{"compound": "amorphous In-Ga-Zn-O (In:Ga:Zn = 1:4:1)", "system": "H on metal at an O vacancy holding one H (charge -1; with two electrons trapped on metals)", "method": "DFT (r2SCAN)", "remark": "such values missed their lab check, which had only other elements; a learned potential made the glass; some sites may ionize in a larger cell; some sites include a lasting rearrangement of the glass; most sites are probably less stable than at charge +1", "size of the quadrupole coupling C_Q of ²H, mean over the 5 sites where it's bonded to 1 Ga and 1 Zn [MHz]": 0.069}
{"compound": "amorphous In-Ga-Zn-O (In:Ga:Zn = 4:2:3)", "system": "H on metal at interstitial H (charge -1)", "method": "HSE06 on r²SCAN geometries", "remark": "such values missed their lab check, which had only other elements; a learned potential made the glass; some sites include a lasting rearrangement of the glass; most sites probably have a lower form", "²H quadrupole coupling e²qQ/h (C_Q), average magnitude over 24 sites [MHz]": 0.058, "min. absolute ²H QCC (C_Q, 24 sites) [MHz]": 0.034, "largest absolute ²H quadrupole coupling constant C_Q among 24 sites [MHz]": 0.077, "1σ dispersion in the magnitude of C_Q (e²qQ/h) for ²H over 24 sites [MHz]": 0.012, "size of the quadrupole coupling C_Q of ²H, mean over the 6 sites where it's bonded to 1 In and 1 Zn [MHz]": 0.066}
{"compound": "amorphous In-Ga-Zn-O (In:Ga:Zn = 1:1:2)", "system": "H on metal at an O vacancy holding two H (charge +2)", "method": "HSE06 on r²SCAN geometries", "remark": "such values missed their lab check, which had only other elements; a learned potential made the glass; some sites include a lasting rearrangement of the glass", "²H quadrupole coupling e²qQ/h (C_Q), average magnitude over 8 sites [MHz]": 0.049, "min. absolute ²H QCC (C_Q, 8 sites) [MHz]": 0.034, "largest absolute ²H quadrupole coupling constant C_Q among 8 sites [MHz]": 0.066, "1σ dispersion in the magnitude of C_Q (e²qQ/h) for ²H over 8 sites [MHz]": 0.012}
{"compound": "amorphous In-Ga-O with In:Ga = 1:5", "system": "H on metal at an O vacancy holding one H (charge -1; with two electrons trapped on metals)", "method": "LAK on r²SCAN geometries", "remark": "such values missed their lab check, which had only other elements; a learned potential made the glass; some sites may ionize in a larger cell; some sites aren't minima in HSE06; some sites include a lasting rearrangement of the glass; most sites are probably less stable than at charge +1", "²H quadrupole coupling e²qQ/h (C_Q), average magnitude over 29 sites [MHz]": 0.078, "min. absolute ²H QCC (C_Q, 29 sites) [MHz]": 0.038, "largest absolute ²H quadrupole coupling constant C_Q among 29 sites [MHz]": 0.116, "1σ dispersion in the magnitude of C_Q (e²qQ/h) for ²H over 29 sites [MHz]": 0.019, "mean absolute value of C_Q(H-2) over the 6 sites bonded to 1 Ga [MHz]": 0.080, "mean absolute value of C_Q(H-2) over the 13 sites bonded to 2 Ga [MHz]": 0.085}
{"compound": "amorphous In-Ga-Zn-O (In:Ga:Zn = 3:1:2)", "system": "hydroxyl's H at interstitial H (charge +1)", "method": "HSE06 on r²SCAN geometries", "remark": "such values missed their lab check, which had only other elements; a learned potential made the glass; some sites aren't minima in HSE06; some sites include a lasting rearrangement of the glass", "²H quadrupole coupling e²qQ/h (C_Q), average magnitude over 29 sites [MHz]": 0.242, "min. absolute ²H QCC (C_Q, 29 sites) [MHz]": 0.104, "largest absolute ²H quadrupole coupling constant C_Q among 29 sites [MHz]": 0.306, "1σ dispersion in the magnitude of C_Q (e²qQ/h) for ²H over 29 sites [MHz]": 0.048, "mean magnitude of the ²H quadrupolar coupling constant C_Q over the 9 sites whose O is bonded to 2 In and 1 Zn [MHz]": 0.239}
{"compound": "amorphous In-Ga-Zn-O (In:Ga:Zn = 1:2:1)", "system": "H on metal at an O vacancy holding two H (charge 0)", "method": "DFT (r2SCAN)", "remark": "such values missed their lab check, which had only other elements; a learned potential made the glass; some sites include a lasting rearrangement of the glass", "²H quadrupole coupling e²qQ/h (C_Q), average magnitude over 16 sites [MHz]": 0.068, "min. absolute ²H QCC (C_Q, 16 sites) [MHz]": 0.040, "largest absolute ²H quadrupole coupling constant C_Q among 16 sites [MHz]": 0.100, "1σ dispersion in the magnitude of C_Q (e²qQ/h) for ²H over 16 sites [MHz]": 0.018, "size of the quadrupole coupling C_Q of ²H, mean over the 6 sites where it's bonded to 1 Ga and 1 Zn [MHz]": 0.077, "size of the quadrupole coupling C_Q of ²H, mean over the 3 sites where it's bonded to 1 In and 1 Ga [MHz]": 0.061}
{"compound": "amorphous In-Ga-Zn-O (In:Ga:Zn = 1:3:2)", "system": "H on metal at an O vacancy holding one H (charge +1)", "method": "HSE06 on r²SCAN geometries", "remark": "such values missed their lab check, which had only other elements; a learned potential made the glass; some sites include a lasting rearrangement of the glass", "²H quadrupole coupling e²qQ/h (C_Q), average magnitude over 24 sites [MHz]": 0.065, "min. absolute ²H QCC (C_Q, 24 sites) [MHz]": 0.033, "largest absolute ²H quadrupole coupling constant C_Q among 24 sites [MHz]": 0.091, "1σ dispersion in the magnitude of C_Q (e²qQ/h) for ²H over 24 sites [MHz]": 0.015, "mean absolute value of C_Q(H-2) over the 6 sites bonded to 2 Ga [MHz]": 0.074, "size of the quadrupole coupling C_Q of ²H, mean over the 6 sites where it's bonded to 1 Ga and 1 Zn [MHz]": 0.078}
{"compound": "amorphous Ga-Zn-O with Ga:Zn = 1:2", "system": "hydroxyl's H at an O vacancy holding two H (charge +2)", "method": "LAK on r²SCAN geometries", "remark": "such values missed their lab check, which had only other elements; a learned potential made the glass; some sites include a lasting rearrangement of the glass", "²H quadrupole coupling e²qQ/h (C_Q), average magnitude over 7 sites [MHz]": 0.228, "min. absolute ²H QCC (C_Q, 7 sites) [MHz]": 0.149, "largest absolute ²H quadrupole coupling constant C_Q among 7 sites [MHz]": 0.288, "1σ dispersion in the magnitude of C_Q (e²qQ/h) for ²H over 7 sites [MHz]": 0.060}
{"compound": "amorphous In-Ga-Zn-O (In:Ga:Zn = 3:2:1)", "system": "hydroxyl's H at interstitial H (charge -1; with two electrons trapped on metals)", "method": "LAK on r²SCAN geometries", "remark": "such values missed their lab check, which had only other elements; a learned potential made the glass; most sites may ionize in a larger cell; some sites aren't minima in HSE06; some sites include a lasting rearrangement of the glass; most sites are probably less stable than at charge +1", "²H quadrupole coupling e²qQ/h (C_Q), average magnitude over 32 sites [MHz]": 0.236, "min. absolute ²H QCC (C_Q, 32 sites) [MHz]": 0.133, "largest absolute ²H quadrupole coupling constant C_Q among 32 sites [MHz]": 0.303, "1σ dispersion in the magnitude of C_Q (e²qQ/h) for ²H over 32 sites [MHz]": 0.051, "mean magnitude of the ²H quadrupolar coupling constant C_Q over the 9 sites whose O is bonded to 2 In and 1 Ga [MHz]": 0.217, "mean magnitude of the ²H quadrupolar coupling constant C_Q over the 3 sites whose O is bonded to 2 In and 1 Zn [MHz]": 0.269}
{"compound": "amorphous In-Ga-Zn-O (In:Ga:Zn = 10:1:1)", "system": "hydroxyl's H at interstitial H (charge +1)", "method": "LAK on r²SCAN geometries", "remark": "such values missed their lab check, which had only other elements; a learned potential made the glass; some sites aren't minima in HSE06; some sites include a lasting rearrangement of the glass", "²H quadrupole coupling e²qQ/h (C_Q), average magnitude over 28 sites [MHz]": 0.236, "min. absolute ²H QCC (C_Q, 28 sites) [MHz]": 0.107, "largest absolute ²H quadrupole coupling constant C_Q among 28 sites [MHz]": 0.301, "1σ dispersion in the magnitude of C_Q (e²qQ/h) for ²H over 28 sites [MHz]": 0.052, "size of the quadrupole coupling C_Q of ²H, mean over the 6 sites where its O is bonded to 2 In [MHz]": 0.264, "mean magnitude of the ²H quadrupolar coupling constant C_Q over the 7 sites whose O is bonded to 2 In and 1 Zn [MHz]": 0.233}
{"compound": "amorphous In-Zn-O with In:Zn = 1:3", "system": "hydroxyl's H at interstitial H (charge -1; with two electrons trapped on metals)", "method": "DFT (r2SCAN)", "remark": "such values missed their lab check, which had only other elements; a learned potential made the glass; most sites may ionize in a larger cell; most sites include a lasting rearrangement of the glass; most sites are probably less stable than at charge +1", "²H quadrupole coupling e²qQ/h (C_Q), average magnitude over 29 sites [MHz]": 0.231, "min. absolute ²H QCC (C_Q, 29 sites) [MHz]": 0.093, "largest absolute ²H quadrupole coupling constant C_Q among 29 sites [MHz]": 0.301, "1σ dispersion in the magnitude of C_Q (e²qQ/h) for ²H over 29 sites [MHz]": 0.053, "mean magnitude of the ²H quadrupolar coupling constant C_Q over the 3 sites whose O is bonded to 2 In and 1 Zn [MHz]": 0.205, "mean magnitude of the ²H quadrupolar coupling constant C_Q over the 14 sites whose O is bonded to 1 In and 2 Zn [MHz]": 0.224}
{"compound": "amorphous InGaZnO4 (cooled at 270 K/ps)", "system": "hydroxyl's H at interstitial H (charge -1; with two electrons trapped on metals)", "method": "LAK on r²SCAN geometries", "remark": "such values missed their lab check, which had only other elements; a learned potential made the glass; some sites may ionize in a larger cell; some sites aren't minima in HSE06; most sites include a lasting rearrangement of the glass; most sites are probably less stable than at charge +1", "²H quadrupole coupling e²qQ/h (C_Q), average magnitude over 34 sites [MHz]": 0.244, "min. absolute ²H QCC (C_Q, 34 sites) [MHz]": 0.100, "largest absolute ²H quadrupole coupling constant C_Q among 34 sites [MHz]": 0.319, "1σ dispersion in the magnitude of C_Q (e²qQ/h) for ²H over 34 sites [MHz]": 0.053}